- SmVO$_3$ [P2$_1$/c, #14]: r²SCAN+U (remark: 4f levels left out) distance to the convex hull 0.0 meV per atom, density 7.11 g/cm³, total magnetization excluding 4f moments 0.00 μB per formula unit [experiment: SmVO3 (perovskite, Pnma): density = 7.03 g/cm³ (from unit-cell volume)]
- MgPdPtCu [Pmmm, #47]: r2SCAN zz component of the Pt electric-field-gradient tensor in its principal axis system -13.4 ×10²¹ V/m², Pt-site field-gradient asymmetry parameter 0.75
- Sr$_4$HgI$_8$ [Cm, #8]: r²SCAN+rVV10 zz component of the Hg electric-field-gradient tensor in its principal axis system -1.43 ×10²¹ V/m², Hg-site field-gradient asymmetry parameter 0.10, magnitude of e²qQ/h at the Hg site 13.4 MHz, highest pure quadrupole resonance frequency of mercury 6.69 MHz
- cinnabar-type HgSe, electron carriers: r²SCAN with spin–orbit coupling (remark: The undoped crystal's own electrons and holes change the coefficient by 10 μV/K or more up to 10¹⁸ per cm³ at 900 K, and the second set's often at heavier doping and lower temperature too. Those values hang on the gap, and on giving electrons and holes the same relaxation time. r2SCAN usually makes a gap too narrow. HSE06 gives these bands a gap of 1.40 eV) (S²σ/τ)_max at T = 900 K 42 ×10¹⁰ W/(m K² s)
- VNi$_4$Pt$_4$ [I4/mmm, #139]: r²SCAN with spin–orbit coupling orbital moment μ$_L$ of Ni for spins parallel to the c axis 0.025 μB, orbital moment μ$_L$ of Pt for spins parallel to the c axis 0.039 μB, m$_{orb}$(Ni) for M ∥ [110] 0.004 μB, m$_{orb}$(Pt) for M ∥ [110] 0.054 μB
- ordered In$_{0.875}$Al$_{0.125}$P [F-43m, #216], In self-interstitial (In$_{i}$): r²SCAN+rVV10 with HSE06 band edges (remark: further charges may be stable) unpaired electron number in the q = +3 state 0.00, unpaired electron number in the q = +2 state 1, unpaired electron number in the q = +1 state 0.00
- parakeldyshite (Na$_2$ZrSi$_2$O$_7$), free holes: r²SCAN with spin–orbit coupling (S²σ/τ)_max at T = 900 K 18 ×10¹⁰ W/(m K² s)
- NiAs-type TiSe [P63/mmc]: r²SCAN with spin–orbit coupling Ti orbital moment for magnetization along the a axis -0.012 μB
- Y$_{10}$RuIn$_3$ [P6$_3$/mmc, #194]: r2SCAN average QTAIM charge of Ru -3.76 e
- Cs$_3$(B$_{12}$H$_{12}$)Br [R-3m, #166], at 300 K: r2SCAN phonon frequency below which 50% of the heat is carried 27 cm^-1, phonon frequency below which 90% of the heat is carried 59 cm^-1
- PtSi$_3$P$_2$ [P1, #1], electron carriers: r²SCAN with spin–orbit coupling (remark: The undoped crystal's own electrons and holes change the coefficient by 10 μV/K or more up to 10¹⁸ per cm³ at 900 K, and the second set's often at heavier doping and lower temperature too. Those values hang on the gap, and on giving electrons and holes the same relaxation time. r2SCAN usually makes a gap too narrow. HSE06 gives these bands a gap of 1.00 eV) maximum power factor divided by relaxation time at 600 K with a Seebeck coefficient magnitude of at least 100 μV/K 43 ×10¹⁰ W/(m K² s)
- Ag2CdSnS4 [Pm]: HSE06 with spin–orbit coupling σ/τ (undoped, 300 K) 0.00039 ×10¹⁸ per Ω m s, σ/τ (undoped, 600 K) 0.064 ×10¹⁸ per Ω m s, σ/τ (undoped, 900 K) 0.44 ×10¹⁸ per Ω m s
- Ta$_2$O$_5$ [Cm, #8], Nb substituting for Ta (Nb$_{Ta}$), site 2a at 0.48 0 0.45: r²SCAN with HSE06 band edges (remark: further charges may be stable) (0/-) thermodynamic transition level below the conduction band edge 0.41 eV
- GeS [P2$_1$/m, #11], Al substituting for Ge (Al$_{Ge}$): HSE06 (remark: further charges may be stable; The perfect crystal gains by a distortion that a defect or a carrier set off in another calculation, so it is probably unstable at 0 K, and these numbers are for the undistorted form) (+/-) thermodynamic transition level above the valence band edge 0.24 eV, (+/-) thermodynamic transition level below the conduction band edge 0.23 eV
- BiSb$_3$Te$_6$ [R-3m, #166], free holes: HSE06 with spin–orbit coupling thermopower at 600 K for a doping level of 1e+21 cm⁻³ 55 μV K⁻¹
- AgC$_{12}$N$_2$H$_8$Cl [C2, #5]: GW (G₀W₀@r²SCAN) calculated band-gap energy 3.76 eV